According to r2SCAN meta-GGA, CdCu4Th (F-43m) has a ΔE_f of -0.2 eV per atom. At the r2SCAN meta-GGA level, Ga4N16Sb3TaZn8 (P1) shows a ΔE_f of -0.3 eV per atom. At the HSE06 hybrid DFT level, BeLa2O4 (P-6m2) shows a calculated smallest direct gap of 3.47 eV. At the r2SCAN meta-GGA level, Al7FLi2N6O2 (I-4m2) shows a D_calc of 3.04 g cm⁻³, a formation energy with respect to competing phases of 38 meV atom⁻¹ and a cohesive energy of the solid of 5.59 eV per atom. At the r2SCAN+rVV10 level, tin sesquisulfide (R-3) (orbitals: S Sn) shows a calculated energy gap of a single layer in vacuum of 1.44 eV. At the HSE06 hybrid DFT level, GeHf2O6 (I41/a) shows a calculated E_g of 6.2 eV. At the r2SCAN meta-GGA level, lithium orthoniobate (I-42m) shows an electron self-trapping energy of 0.95 eV, a self-trapped electron level depth of 2.07 eV and a Nb-centered electron polaron level depth of 2.07 eV. According to r2SCAN meta-GGA, BaHfO6W2 (031) (Amm2) (remark: may be polar) has a specific surface energy of 1.6 J m⁻².